Simulation summary

## gaseous Mo(C9H15N2Si)2O2 (C9H15N2Si has SMILES Cc1cccc([N-][Si](C)(C)C)n1), from the crystal with space group P21/c, 4 formula units per primitive cell
rev-vdW-DF2 results
dipole moment magnitude: 5.26 D
average Mo-O bond distance: 1.715 angstrom
average Mo-N bond distance: 2.224 angstrom

## Mg and Nb co-doped wurtzite GaN (4.17% and 2.08% of cation sites, respectively), σ = 0, single SQS configuration, Ga45Mg2NbN48
r2SCAN+rVV10 results
average Born effective charge of N perpendicular to the c axis: -2.64 e
average Born effective charge of N along the c axis: -2.78 e